Simulation summary

| Compound | Method | Remark | ΔE‡ from the separately adsorbed reactants [eV] |
|---|---|---|---|
| the reaction C2H2* + O* → CHC* + OH* on Mo(111) | optB88-vdW//rev-vdW-DF2 | the same calculation in rev-vdW-DF2 missed its lab check | 1.26 |
| the reaction Rh(CH2CHCH2)3* + O* → Rh(CH2CHCH2)2(CH2CHCH)* + OH* on Rh(111) | optB88-vdW//rev-vdW-DF2 | the same calculation in rev-vdW-DF2 missed its lab check; a lower path, on which other bonds change too, may exist | 0.80 |
| step from cyclo[CCHCHCH(O)CHCH]* and O* (initial state) to cyclo[CCCHCH(O)CHCH]* and OH* (final state) on the Ru(10-15) facet | r2SCAN+rVV10//rev-vdW-DF2 | the same calculation in rev-vdW-DF2 missed its lab check | 1.66 |
| Ir(111) surface reaction step IrF₆(s) + AlH₃(s) → IrF₅(s) + AlH₃F(s), with (s) denoting an adsorbed surface species | RPBE//rev-vdW-DF2 | a bond is so stretched that an adsorbate may be little more than its pieces; the barrier may be far too high, as the path may not begin at the reactant's lowest pose | 0.91 |